formula	symmetry	system	method	remark	result
Cs₂VBr₆	Fm3̄m, no. 225	Pb-for-vanadium substitution, sublattice concentration 1/4	PBEsol	-	M_tot per cell 3 μB; max. atomic spin moment m_s 1.022 μB
LiLa2FeO6	R-3	F substituting for O, 1 in 24	r2SCAN	not the ground state	M_tot per cell 11 μB; max. atomic spin moment m_s 2.402 μB
Y₃CuGeS₇	P6₃, no. 173	As-for-S substitution (site 3 of 3), sublattice concentration 1/14	MS1	-	M_tot per cell 1 μB; max. atomic spin moment m_s 0.234 μB
Cd₂OS	Pnma, no. 62	neutral Cd self-interstitial, calculated in a cell of 32 atoms	r2SCAN	-	M_tot per cell 0.000 μB; max. atomic spin moment m_s 0.000 μB
potassium ferrite	I4̄2d, no. 122	Co-for-Fe substitution, sublattice concentration 1/8	PBEsol	-	M_tot per cell 1 μB; max. atomic spin moment m_s 3.252 μB
Cs₂RbK₂CuSb₂	R3̄m, no. 166	Sr-for-Rb substitution, sublattice concentration 1/4	PBEsol	doubtful: the moment doesn't fit the electron count, so bands are partly filled on this k-mesh	M_tot per cell 0.749 μB; max. atomic spin moment m_s 0.050 μB
rock-salt strontium oxide	-	In-for-Sr substitution, sublattice concentration 1/16	PBEsol	doubtful	M_tot per cell 0.917 μB; max. atomic spin moment m_s 0.273 μB
Rb₂PoBr₆	I4/m, no. 87	Se-for-Br substitution (3-fold site), sublattice concentration 1/24	PBEsol	-	M_tot per cell 1 μB; max. atomic spin moment m_s 0.486 μB
Ba2La2ZnW2O12	R-3	neutral La interstitial, 38-atom cell	r2SCAN+D3(BJ)	-	M_tot per cell 1 μB; max. atomic spin moment m_s 0.235 μB
Li₂YBiTe₄	P2/m, no. 10	neutral Li-on-Te antisite defect (next to 2 Bi, 3 Li and 1 Y), calculated in a cell of 32 atoms	r2SCAN+D3(BJ)	-	M_tot per cell 1 μB; max. atomic spin moment m_s 0.211 μB
CsC	P31m, no. 157	neutral vacancy on the Cs sublattice (site 2 of 2), calculated in a cell of 36 atoms	r2SCAN	doubtful: the cell isn't fully relaxed	M_tot per cell 1 μB; max. atomic spin moment m_s 0.039 μB
tetragonal zinc orthotitanate	-	Ga-for-Ti substitution, sublattice concentration 1/4	HSE06	doubtful	M_tot per cell 1 μB
HfVF₆	Fm3̄m, no. 225	Ti-for-vanadium substitution, sublattice concentration 1/4	r2SCAN+rVV10	-	M_tot per cell 11 μB; max. atomic spin moment m_s 2.410 μB
Sc₂MoO₆	P4₂/mnm, no. 136	neutral vacancy on the Sc sublattice, calculated in a cell of 36 atoms	r2SCAN	-	M_tot per cell 1 μB; max. atomic spin moment m_s 0.924 μB
CuZn₃InS₅	P1, no. 1	Si-for-In substitution (site 1 of 2), sublattice concentration 1/4	r2SCAN+D3(BJ)-ATM	-	M_tot per cell 1 μB; max. atomic spin moment m_s 0.247 μB
In₃Ga₅N₈	Cm, no. 8	neutral vacancy on the Ga sublattice (site 3 of 3), calculated in a cell of 32 atoms	HSE06	doubtful: the moment doesn't fit the electron count, so bands are partly filled on this k-mesh	M_tot per cell 2 μB; max. atomic spin moment m_s 0.577 μB
Mg₃CdZn₃O₇	Cm, no. 8	neutral vacancy on the Zn sublattice (site 2 of 3), calculated in a cell of 28 atoms	r2SCAN	-	M_tot per cell 2 μB; max. atomic spin moment m_s 0.473 μB
molybdenum oxytrichloride	P2₁/c, no. 14	neutral vacancy on the O sublattice, calculated in a cell of 40 atoms	r2SCAN	-	M_tot per cell 10 μB; max. atomic spin moment m_s 2.071 μB
YCu₂BiO₂Se₂	P4mm, no. 99	Zr-for-Y substitution, sublattice concentration 1/4	PBEsol	doubtful: the moment doesn't fit the electron count, so bands are partly filled on this k-mesh	M_tot per cell 0.627 μB; max. atomic spin moment m_s 0.133 μB
Ca2NiTe4O10Cl2	P-1	neutral O vacancy (site 5 of 5), 38-atom cell	SOGGA	-	M_tot per cell 4.001 μB; max. atomic spin moment m_s 1.496 μB
LiNbO2	P63/mmc	Fe substituting for Nb, 1 in 8	PBEsol	-	M_tot per cell 2.999 μB; max. atomic spin moment m_s 2.941 μB
K₃VO₈	I4̄2m, no. 121	W-for-vanadium substitution, sublattice concentration 1/4	N12	-	M_tot per cell 1 μB; max. atomic spin moment m_s 0.442 μB
Cd6SSe2Te3	Pmm2	As substituting for Se, 1 in 4	HSE06	doubtful	M_tot per cell 0.000 μB; max. atomic spin moment m_s 0.000 μB
rhombohedral cadmium metastannate	-	neutral vacancy on the Cd sublattice, calculated in a cell of 40 atoms	r2SCAN	-	M_tot per cell 2 μB; max. atomic spin moment m_s 0.186 μB